Simulation summary

formula	space group	system	functional	remark	result
Zr3Rh2AuAl3	P-62m	neutral gold-on-zirconium antisite defect (AuZr), 27-atom cell	WC	-	DOS within ~0.4 eV of EF 0.493 states/eV per atom
MgZnBi	C2/m	2D slab, 2 layers	rVV10	-	cleavage energy Ecl 0.54 J/m²
TiTa2WN4	P3m1	-	GGA-PBEsol	-	DOS within ~0.2 eV of EF 0.263 states/eV per atom
ScCoBN	P4/nmm	substitutional indium impurity at the scandium site (InSc), 1 in 8	PBEsol+DMFT	-	largest paramagnetic-state d-shell local moment at long times 0.130 Bohr magnetons; maximum short-time (τ = 0) d-shell moment 1.403 Bohr magnetons
Sc6RhAs2	P-62m	(10-10) surface, 6.3 Å film	r2SCAN+SOC	-	DOS within ~0.2 eV of EF 0.954 states/eV per atom
CoCu2	I4/mmm	(001) surface, 11.0 Å film	GGA-PBEsol	-	surface energy per unit area 1.84 J/m²
lead ferrotantalate (Pb2FeTaO6)	I4/m	(100) surface plane, 11.2 Å film	r²SCAN	not the ground state; doubtful: the cells may differ in a second way, such as a distortion that only some of them made, so their differences needn't come from the stated change	surface energy per unit area 1.03 J/m²
ZnGa2O4	Imma	Al substituting for Zn, 1 in 4	r²SCAN	-	a 5.880 Å; unit-cell parameter b 5.904 Å; lattice constant c 8.297 Å; mean distance between the dopant and its 6 nearest neighbours 1.930 Å; relative variation of the volume per atom 0.305 %
Sr3Al2SnO9	P-3m1	substitutional silicon impurity at the aluminum site (SiAl), 25% Si	HISS	doubtful: the average over energy may be far from the value at the Fermi level itself, and can even change the other way	DOS within ~0.4 eV of EF 0.379 states/eV per atom
pyrite-type rhodium(IV) oxide	-	(111) surface plane, 8.3 Å film	r²SCAN	-	surface energy per unit area 1.58 J/m²
CuBiO3	Pnma	(100) surface plane, 13.2 Å film	HSE	-	work function 5.08 eV
Y2Ir4NiGa3	C222	Rh substituting for Ir (site 1 of 3), 1 in 12	GGA-PBEsol	-	ΔE_sub -0.29 eV
K2Na2PdPtAs4	C2/m	-	MACE-MPA-0 (machine-learned potential)	-	transverse sound velocity vt of the polycrystalline aggregate 1.505 km s⁻¹; Debye temperature from elastic constants 171.2 K
β-Al2TiO5	Cmcm	Ni substituting for Al, 25% Ni	MS1	-	net spin magnetic moment per cell 1 Bohr magnetons; highest spin moment of any atom 0.881 Bohr magnetons
Sc2TiMnSi2	P-4m2	-	GGA-PBEsol	-	a 3.723 Å; lattice constant c 7.023 Å; ρ_calc 4.245 g/cm3; average distance from each atom to its closest neighbor 2.603 Å; minimum distance between any two atoms 2.538 Å
MgV2O2F6	C2	neutral O interstitial, 33-atom cell	HSE	doubtful	calculated largest gap near EF 3.030 eV
TaV3Ir2Co4	Amm2	-	r²SCAN	-	DOS within ~0.4 eV of EF 0.867 states/eV per atom; Ta2IrCo2–V2IrCo2 mixing energy (P4/mbm endmembers as reference) 20.74 meV per atom
RhPCl2	P3m1	2D slab, 2 layers	optB86b-vdW	-	calculated bandgap energy 1.25 eV
AuGaTe2	P1	I substituting for Te (site 1 of 4), 1 in 12	rVV10	-	calculated HOMO-LUMO gap 0.000 eV
CsNaHgTe2	I-4m2	-	SevenNet-l3i5 (machine-learned potential)	-	isotropic shear modulus μ (Hill approximation) 5.97 GPa; isotropic Young's modulus in the Voigt–Reuss–Hill (VRH) scheme 15.90 GPa; C11 33.95 GPa; C12 9.69 GPa; C13 10.67 GPa; C33 17.70 GPa
MoVS3Se	Pm	-	BEEF-vdW	-	DOS within ~0.4 eV of EF 0.559 states/eV per atom
rh-indium sesquioxide	-	(0001) surface plane, 9.7 Å film	GGA-PBEsol	-	surface energy per unit area 1.20 J/m²
SrZnOTe	P6_3mc	-	r²SCAN	-	harmonic average of the effective mass of holes over crystal directions 0.346 m_e
Mg3VO4	Cmmm	-	PBEsol+U	-	highest spin moment of any atom 2.612 Bohr magnetons
Ca4HfNb3N8	R-3m	-	HISS	-	DOS within ~0.4 eV of EF 0.222 states/eV per atom
Y2Pd2Al	P4/mbm	-	HSE	-	calculated bandgap energy 0.00 eV
RuIrO4	I41md	(110) surface, 11.2 Å film	r²SCAN	-	average distance from each atom to its closest neighbor 1.929 Å; separation of the film's two opposite outermost atomic planes 10.85 Å; minimum distance between any two atoms 1.896 Å
Cu2SiSe4	I-42m	neutral copper-on-silicon antisite defect (CuSi), 35-atom cell, from the pure elements	r2SCAN+D4	-	defect formation enthalpy ΔHf 2.06 eV
Ag2HgSiS4	Pmn21	-	GGA-PBEsol	-	E_f -0.35 eV atom⁻¹
ZrCr2Al4	I4/mmm	(101) surface, 11.8 Å film	HSE	-	work function 4.48 eV
Rh3NiGa2	P-3m1	(11-20) surface plane, 4.2 Å film	MACE-MPA-0 (machine-learned potential)	-	surface energy per unit area 1.59 J/m²
SnTe3	P4/mmm	(110) surface plane, 9.4 Å film	GGA-PBEsol	-	work function 4.30 eV